Computed values

crystal & symmetry & theory & remark & magnetic moment per atom [Bohr magnetons per atom] \\
\hline
CrSn$_{2}$O$_{6}$ & P4$_{2}$/mnm & r2SCAN+U+rVV10 & the magnetic order is undecided & 0.22 \\